wz-GaN with a cation-site In concentration of 16.7%, (0001) thin film, in-plane biaxial strain -3%, one Ga$_{40}$In$_{8}$N$_{48}$ quasirandom supercell, homogeneous ferroelectric switching along the path through the planar h-BN-like configuration; r2SCAN+rVV10; mean travel of the anions relative to the cations 1.406 Å; effective charge of an anion over its travel -2.88 e
gas-phase ion-pair formation e⁻ + MnCp(CO)(CNMe) → Mn(CO)(CNMe)⁺ + Cp⁻ + e⁻, CNMe: methyl isocyanide; B2GP-PLYP-D3(BJ)//ωB97X-D3(BJ) (remark: not checked against measurements; a ground state's spin is unsure; spin-contaminated); thermochemical threshold energy at 0 K 7.01 eV
fluorinated monoclinic HfO$_{2}$($\bar{1}$11) at a coverage of 18.3 F nm⁻², recoil ejection of F from the surface, 1.31 nm² cell at 0 K, topmost F with 1 F-Hf bond to the surface, kick at 25° from the outward normal and a random open azimuth; r2SCAN molecular dynamics (remark: not checked against measurements); outward kinetic energy left to the F once it has escaped (estimated after a recoil of 8.179 eV) 0.19 eV; outward kinetic energy left to the F once it has escaped (estimated after a recoil of 8.848 eV) 0.69 eV; outward kinetic energy left to the F once it has escaped (estimated after a recoil of 11.38 eV) 2.72 eV
(Mg, Si)-codoped w-Al$_{0.67}$Sc$_{0.33}$N with Mg on 8.33% and Si on 8.33% of cation sites, stress-free, one Al$_{24}$Sc$_{16}$Si$_{4}$Mg$_{4}$N$_{48}$ SQS, homogeneous ferroelectric reversal along the path through the layered-hexagonal nonpolar reference; DFT-LDA (remark: not checked against measurements); switching barrier 53.9 meV per formula unit; energy of the reversed state relative to the start, with the dopants left in place 5.0 meV per formula unit; spontaneous polarization (half the charge switched along c) 107.8 μC/cm²
SiH2CH3 adsorbed on Ni/Si-terminated NiSi(111) precovered with 1.9 acac per nm², 1.54 nm² cell, acac: acetylacetonate; rev-vdW-DF2; net Bader charge on the adsorbate -0.04 e; work function change on adsorption -0.16 eV; highest harmonic wavenumber of the adsorbate 3019 cm-1
C_3≡P configuration, P substituting for the dangling-bond Si, near the Al$_{2}$O$_{3}$/4H-SiC(0001) interface, 0.9 Å from the Al$_{2}$O$_{3}$/4H-SiC(0001) Si-face interface (interface 1), on the 4H-SiC side; HISS (remark: one site in one model; not checked against measurements); passivation reaction energy (negative if exothermic) exchanging atoms with black P and Si (Fermi level at mid-gap of 4H-SiC) -0.19 eV
amorphous phase of In-Ga-Zn-O with 2:1:1 cation stoichiometry, O atom (bonded to 3 In and 1 Zn; 3.08 Å from the defect) at interstitial H (charge -1; as H on metal; nearest metals In at 1.8 Å, In at 2.7 Å, Zn at 2.8 Å, Zn at 2.9 Å and Zn at 3.5 Å); r2SCAN meta-GGA (remark: such values missed their lab check; a learned potential made the glass; usually not the lowest form at this charge); quadrupole coupling C_Q of ¹⁷O -1.41 MHz; field-gradient asymmetry η 0.61
LaF3(0001), ligand transfer F* + AlH(CH3)2 → H* + AlF(CH3)2, which hands H to a top La atom (originally bonded to 9 F), 1.33 nm² cell; HSE06-D3(BJ)//r2SCAN+rVV10 (remark: r2SCAN+rVV10 missed its lab check on barriers; a higher saddle may lie on the way; a lower path may exist; other bonds change too; the barrier may be largely the molecule's release from another site; the saddle may be that of another motion); activation barrier (from the adsorbed state) 0.88 eV; transition-state energy (relative to the separated reactants) -0.98 eV; reverse barrier (from the adsorbed products) 0.31 eV; overall barrier (largest rise from any state to a later one, desorption included) 2.32 eV